First-principles data

Formula & Space group & Case & Theory & Remark & Result & experiment \\
\hline
GaSi2As & Pmn21 & - & r²SCAN & - & magnetic moment 0.0 Bohr magnetons per atom & - \\
KB4CN3 & Pmm2 & - & r²SCAN & - & density 1.87 g/cc; energy above the convex hull of competing phases 1 meV/atom; cohesive energy per atom 6.31 eV atom⁻¹ & - \\
LuInS2 & R-3m & - & HSE06 & - & theoretical E$_{gap}$ 1.2 eV & - \\
CdZnTe$_2$ (cadmium zinc telluride) & R3m & - & HSE06+D3 & - & magnetic moment 0.0 Bohr magnetons per atom & - \\
Ga$_3$Ge (gallium germanide) & Fm$\bar{3}$m & - & r²SCAN+rVV10 & - & cell volume per atom 18 Å³ per atom & - \\
Cu$_3$LiS$_7$Si$_2$Zn & P1 & - & HSE06 & - & magnetic moment 0.0 Bohr magnetons per atom & - \\
LiInTe$_2$ (lithium indium telluride) & Pna2$_1$ & (010) facet & r²SCAN & - & surface formation energy 0.3 J m⁻² & - \\
Zr$_2$GaSi$_3$ (zirconium gallium silicide) & Amm2 & - & r²SCAN & - & B$_0$ 127 GPa & - \\
NaBiO$_3$ (sodium bismuth oxide) & R3c & - & HSE06 & - & theoretical E$_{gap}$ 1.4 eV & NaBiO3 (R-3): band gap = 2.62 eV \\
spinel Fe$_2$GeO$_4$ & - & u: Fe 4 & r²SCAN+U with 4 eV on Fe & - & overpotential for the oxygen evolution reaction (OER) 0.54 V; reaction free energy of the OH* → O* step 1.77 eV; free energy of adsorption ΔG$_{ads}$ of OH 0.61 eV & - \\
Nd2Te3O12 & C2/c & - & HSE06 & 4f levels left out & theoretical smallest direct gap 3.69 eV & - \\
AlCaGa$_3$Li$_4$N$_8$Sr$_3$ & Pm & - & r²SCAN & - & magnetic moment 0.0 Bohr magnetons per atom & - \\
TiSnMoO7 & P21/m & - & r²SCAN+rVV10 & - & B$_0$ 94 GPa & - \\
CoTi$_3$V$_4$S$_{14}$ (cobalt titanium vanadium sulfide) & P3 & - & r²SCAN & - & density 3.59 g/cc; energy above the convex hull of competing phases 32 meV/atom; cohesive energy per atom 4.79 eV atom⁻¹ & - \\
Ge$_4$Lu$_7$O$_{20}$Tl & P1 & - & r²SCAN & - & B$_0$ 139 GPa & - \\
Ni$_3$CuGe$_4$ (nickel copper germanide) & Pm & - & r²SCAN & - & density 7.96 g/cc; energy above the convex hull of competing phases 51 meV/atom; cohesive energy per atom 4.32 eV atom⁻¹; density of states at the Fermi energy 0.37 per eV per atom & - \\